Calculated properties

Q: What does HISS+SOC give for the (100) surface of IrBiS (iridium bismuth sulfide) [Pca2_1] (6.1 Å thick)?
A: The computed band gap is 0.83 eV.

Q: What does r2SCAN+SOC give for the (0001) surface of Rh-Ga-Al compound Rh3Ga2Al2 [R-3m] (6.7 Å thick)?
A: The computed band gap is 0.00 eV.

Task: estimate the r2SCAN+SOC result for the (100) surface of Ca-Au-Al compound Ca2Au2Al [C2/c] (19.7 Å thick).
Answer: computed band gap 0.00 eV

Task: estimate the ωB97X result for SrMg5Se5S [Cm].
Answer: computed band gap 7.77 eV

Task: estimate the sX-LDA result for the (10-11) surface of CsSrBr3 (cesium strontium bromide) [R-3] (13.4 Å thick).
Answer: computed band gap 4.65 eV

Task: estimate the vdW-DF-C09 result for the (100) surface of ZnGeO3 [Pnma] (10.1 Å film).
Answer: computed band gap 1.63 eV

Q: What does GW (G0W0@r2SCAN) give for In8SeS7 [R3m]?
A: The computed band gap is 1.83 eV.

Task: estimate the DFT-HSE06 result for the (10-10) surface of Sr-Ag-In compound SrAgIn [P-62m] (20.2 Å thick).
Answer: computed band gap 0.00 eV

Task: estimate the DFT-r2SCAN result for CdHfO3 (cadmium hafnium oxide) [R-3].
Answer: computed band gap 3.56 eV

Task: estimate the rVV10 result for a sheet of Pt2SSe3 [Pm] (1 layer).
Answer: computed band gap 1.22 eV

Task: estimate the DFT-HSE06 result for In2SeS4 [I4/m].
Answer: computed band gap 2.75 eV

Q: What does DFT-HSE06 give for the (10-10) surface of RhPt2Ga2 [P-3m1] (10.7 Å film)?
A: The computed band gap is 0.00 eV.

Task: estimate the optB88-vdW result for the Rb-Ca-Sn compound Rb2CaSn [Cmcm].
Answer: computed band gap 0.00 eV

Task: estimate the DFT-HSE06 result for the Ni-Ga compound NiGa3 [P4_2/mnm].
Answer: computed band gap 0.00 eV

Q: What does HSE12 give for the (001) surface of NbGaF6 (niobium gallium fluoride) [Fm-3m] (13.4 Å thick)?
A: The computed band gap is 4.11 eV.

Task: estimate the HISS result for the (010) surface of AuCuF6 [P21/c] (5.5 Å film).
Answer: computed band gap 2.36 eV